First-principles data

r2SCAN+rVV10 predicts that a Si atom (in I3Si; bonded to 3 I, and to O of the surface) of reacted SiI4 (split into I3Si (on Hf and O) and I (on Hf)) on pristine (1̄11) facet of m-HfO₂ (coverage 0.76 per nm²) (remark: other products may be lower) has a length of the shortest silicon–iodine bond of 2.42 Å, a longest Si–I bond length of 2.48 Å, an adsorbate–surface Si–O bond length of 1.60 Å and a height h above the top non-H atom of the adsorbate-free slab of 1.7 Å.